We ran rev-vdW-DF2 on the surface step CH3CH2C(O)CHCHCHCH* + O* → CH3CH2C(O)CHCHCHC* + OH* on the (0001) face of ruthenium and found that its r(C···H) of the scissile bond in the transition structure is 1.47 Å, its r(H···O) of the newly forming bond in the transition structure is 1.27 Å, its magnitude of the imaginary vibrational wavenumber at the saddle point, slab kept rigid is 1583 cm^-1, its net adsorbate charge at the transition state from Bader analysis is -1.61 e and its ZPE correction to the forward barrier is -0.11 eV.